Simulation summary

crystal; space group; method; real relative permittivity (n² − k²) at 633 nm; imaginary permittivity ε″ at 633 nm
IrLa3PtRhSn3; P-6, hexagonal; DFT (r2SCAN); 4.3; 21
Nb4Ga2C; Fd-3m; DFT (r2SCAN); -0.26; 24
YCu12; I4/mmm; DFT (r2SCAN); -10; 11
AuFe; P4/mmm, tetragonal; DFT (r2SCAN); -10; 11
Ga9InZn2; I41/amd, tetragonal; DFT (r2SCAN); -47; 31
IrLa2Sn2; C2/m, monoclinic; DFT (r2SCAN); 4.7; 14
Au9PdPt2; P4/mmm, tetragonal; DFT (r2SCAN); -7.2; 14
Ca2N4NbZr; P2/m, monoclinic; DFT (r2SCAN); 5.1; 0.73
InSnSr2; P21/m, monoclinic; DFT (r2SCAN); 6.4; 18
FePdRh2; R-3m, rhombohedral; DFT (r2SCAN); -19; 26
La2AgAu4Ge3; P-4m2; DFT (r2SCAN); 0.68; 23
CuSn4Y2; Amm2, orthorhombic; DFT (r2SCAN); 0.56; 24